Calculated properties

Crystal, Space group, Functional, B0 [GPa]
orthorhombic BaCdS2 (barium cadmium sulfide), Pnma, r²SCAN+rVV10, 47
tetragonal Ni31Ga intermetallic, I4/mmm, DFT (r2SCAN), 215
Ga5Sb3Te3, Pmm2, r²SCAN+rVV10, 41
tetragonal ZrTiPd intermetallic, P4/nmm, r²SCAN+rVV10, 142
rhombohedral MgZr30Sn18Si5 (magnesium zirconium tin silicide), R-3m, DFT (r2SCAN), 115
monoclinic Ba3SnO4 (barium tin oxide), P21/c, DFT (r2SCAN), 51
monoclinic Li2NiMnTi2O8, C2/m, r²SCAN+U, 131
orthorhombic Sr3Pd3In intermetallic, Cmcm, DFT (r2SCAN), 49
monoclinic Mo2NiSb (molybdenum nickel antimonide), C2/m, DFT (r2SCAN), 193
Bi3SbSe6, R3m, r²SCAN+rVV10, 34
rhombohedral Zn2TeSe, R3m, DFT (r2SCAN), 56
Ga2BiP, I-42d, DFT (r2SCAN), 61
K2ThF6, P-62m, r²SCAN+rVV10, 54
orthorhombic Y2Rh2Zn intermetallic, Immm, r²SCAN+rVV10, 116
HfZr5N5, C2/m, DFT-PBEsol, 238
Ca6SnO8, Fm-3m, DFT (r2SCAN), 108
ZnGaPS, Pmn21, DFT (r2SCAN), 82
trigonal nickel silicate hydroxide, P31m, DFT (r2SCAN), 72
tetragonal Nb5Pd4P4 (niobium palladium phosphide), I4/m, DFT-PBEsol, 216
trigonal RbNb6S8 (rubidium niobium sulfide), P-3, DFT (r2SCAN), 101
hexagonal InMo3Te3 (indium molybdenum telluride), P63/m, DFT (r2SCAN), 37
Pb3ZrTi2O9, Pmm2, DFT (r2SCAN), 91
Zr5O2, C2/c, DFT (r2SCAN), 151
hexagonal VFeSi (vanadium iron silicide), P-62m, DFT (r2SCAN), 181
monoclinic Li4Mo3O8 (lithium molybdenum oxide), C2, r²SCAN+U+rVV10, 79
orthorhombic PrIrGe (praseodymium iridium germanide), Pnma, DFT (r2SCAN), 118
rhombohedral Bi6TeO12, R-3, DFT (r2SCAN), 70
trigonal Rb3Y(BO3)2, P-3m1, DFT (r2SCAN), 51
orthorhombic Ca3Cu4Ge4 (calcium copper germanide), Immm, r²SCAN+rVV10, 82
tetragonal FeCrTeO6, P42nm, DFT (r2SCAN), 211
rhombohedral Sc3SbTe2, R-3m, r²SCAN+rVV10, 71
cubic Ti2TcFe intermetallic, Fm-3m, DFT (r2SCAN), 170